DFT results

| Crystal | Symmetry | System | Theory | Remark | Result |
|---|---|---|---|---|---|
| Ta-Ir compound TaIr | Pmma | platinum at the tantalum position (site 2 of 2), 1-in-12 replacement | DFT (r2SCAN) | - | substitutional energy -0.06 eV |
| Sc3In2AlN6 (scandium indium aluminum nitride) | Amm2 | lead at the indium position (site 2 of 2), with 12.5% lead | DFT (r2SCAN) | - | unit-cell parameter a 4.524 angstrom; lattice parameter b 4.528 angstrom; unit cell dimension c 13.51 angstrom; ⟨d_NN⟩ (dopant site, 6-fold coordination) 2.331 angstrom; relative variation of the volume per atom 1.149 % |
| AlVO4 (aluminum vanadium oxide) | C2/m | (001) face, t_film = 12.1 Å | hybrid DFT (HSE06) | - | ionization potential (IP) 8.15 eV |
| WMoRh2 | Pmm2 | neutral W vacancy, 32-atom cell, from the pure elements | rMS-RPBEl | doubtful: it includes the strain energy of another functional's geometry | formation energy E_f 3.13 eV |
| antiperovskite Sc3InN | Pm-3m | Cd substituting for In, 1 in 7 | DFT (r2SCAN) | - | unit-cell parameter a 4.454 angstrom; ⟨d_NN⟩ (dopant site, 12-fold coordination) 3.141 angstrom; relative variation of the volume per atom -0.036 % |
| CrB-type SrGe | Cmcm | Ca substituting for Sr, 1 in 16 | DFT (LDA) | doubtful: it includes the strain energy of another functional's geometry | substitutional energy 0.04 eV |
| Cr2MnZnF8 (chromium manganese zinc fluoride) | C2/m | - | hybrid DFT (HSE06) | not the ground state | magnetic moment per atom 1.08 μ_B/atom |
| Cr3Ge (chromium germanide) | Pm-3n | nickel at the germanium position, 1-in-8 replacement | DFT-PBEsol | - | density of states N(E) averaged over approximately E_F ± 0.4 eV 0.752 states/eV per atom |
| Ti3AlC2 MAX phase | - | - | TASK | - | density of states N(E) averaged over approximately E_F ± 0.4 eV 0.274 states/eV per atom |
| Ca-V-Ga compound CaV2Ga4 | I4/mmm | - | DFT (r2SCAN) | - | density of states N(E) averaged over approximately E_F ± 0.4 eV 0.610 states/eV per atom |
| MnPd3Al4 | P4/mmm | (110) surface, 4.2 Å film | PBEsol+DMFT | - | highest long-lived on-site d-electron moment in the paramagnetic (PM) phase 3.344 μ_B; largest instantaneous d-shell magnetic moment 3.517 μ_B |
| HfTa5N6 | P-3m1 | - | hybrid DFT (HSE06) | - | density of states N(E) averaged over approximately E_F ± 0.4 eV 0.229 states/eV per atom |
| Ta2PdC (tantalum palladium carbide) | R-3m | neutral vacancy on the carbon sublattice, simulation box of 28 atoms | DFT (r2SCAN) | - | density of states N(E) averaged over approximately E_F ± 0.4 eV 0.556 states/eV per atom |
| In7P6As | Imm2 | S substituting for P (site 3 of 3), 1 in 12 | r2SCAN+rVV10 | - | computed largest energy gap near the Fermi level 0.574 eV; computed energy separation between the highest filled and lowest empty states 0.000 eV |
| Sc2GaAlN4 (scandium gallium aluminum nitride) | P2/m | lead at the aluminum position, 1-in-4 replacement | hybrid DFT (HSE06) | - | computed largest energy gap near the Fermi level 2.432 eV; computed energy separation between the highest filled and lowest empty states 0.000 eV |
| SrCu2Al3 | Cmcm | Ga substituting for Al (7-fold site), 1 in 12 | hybrid DFT (HSE06) | - | density of states N(E) averaged over approximately E_F ± 0.4 eV 0.182 states/eV per atom |
| Ti-Ta-Nb compound Ti10TaNb | C2/m | - | DFT (r2SCAN) | - | bulk modulus 124 GPa |
| LaY5As6 | C2/m | (010) surface, 18.5 Å film | HISS | - | density of states N(E) averaged over approximately E_F ± 0.2 eV 0.103 states/eV per atom |
| Mg-Nb-Ir compound MgNb2Ir3 | P4/mmm | (110) face, t_film = 8.2 Å | HSE03 | doubtful: it includes the strain energy of another functional's geometry | surface energy σ 2.42 J/m^2 |
| La-Ag-In-Ga compound LaAgInGa | F-43m | (110) face, t_film = 5.0 Å | WC | - | electron affinity (EA) 3.08 eV |
| La2Pt4CuSi3 (lanthanum platinum copper silicide) | C222 | neutral vacancy on the silicon sublattice (5-fold site), 40-atom supercell, referenced to the pure elements | DFT-PBEsol | - | formation energy E_f 2.72 eV |
| MoTlOI4 | P1 | neutral vacancy on the iodine sublattice (site 2 of 2), simulation box of 28 atoms | DFT (LDA) | not the ground state; doubtful: the moment doesn't fit the electron count, so bands are partly filled on this k-mesh | total spin moment m_s of the cell 4.375 μ_B; maximum local spin moment 1.156 μ_B |
| Sc5Si2Te | Fmmm | phosphorus at the tellurium position, 1-in-4 replacement | r2SCAN+SOC | doubtful: it includes the strain energy of another functional's geometry | substitutional energy -0.27 eV |
| Mg-Ir-Rh-Al compound MgIrRhAl | F-43m | - | HISS | - | density of states N(E) averaged over approximately E_F ± 0.4 eV 0.218 states/eV per atom |